Simulation summary

At the r²SCAN linear response level, Co2TiGe in Fm-3m (transition: Curie) shows a linear-response mean-field estimate of the Curie point of 893 K, a linear-response Curie–Weiss temperature ΘCW of 893 K, a magnon bandwidth from linear-response theory of 1006 meV and a spin wave stiffness coefficient calculated by the linear-response method of 825 meV Å².

At the r²SCAN linear response level, Co2GeMn2Si in Pmc21 (transition: Curie) shows a linear-response mean-field estimate of the Curie point of 938 K, a linear-response Curie–Weiss temperature ΘCW of 585 K, a magnon bandwidth from linear-response theory of 828 meV and a spin wave stiffness coefficient calculated by the linear-response method of 201 meV Å².

At the r²SCAN linear response level, FeNi4 in Cmmm (transition: Curie) shows a linear-response mean-field estimate of the Curie point of 1760 K, a linear-response Curie–Weiss temperature ΘCW of 1760 K and a magnon bandwidth from linear-response theory of 216 meV.